Calculations on the (100) surface of HfZrO4 (space group Pmmn) (3.6 Å film) with DFT-PBEsol yield an ionization energy of 6.14 eV.
With DFT-PBE, we obtain for O on the N site (ON) (site 3 of 3) in YSc₅N₆ (space group P-3m1) (dopant: O, 16.7%) a lattice constant a of 3.237 Å, a length of lattice vector c of 15.88 Å, a mean distance between the dopant and its 6 nearest neighbours of 2.324 Å and a relative variation of the volume per atom of -0.321 %.
With HSE06@PBE, we obtain for ordered Sn₀.₅Ge₀.₅O₂ (space group Cmmm) a computed E_gap of 2.35 eV.
With r2SCAN+rVV10, we obtain for the (110) surface of Ta3Mo3N4 (space group P4mm) (6.4 Å film) (remark: doubtful: it includes the strain energy of another functional's geometry) a surface energy γ of 2.70 J m-2.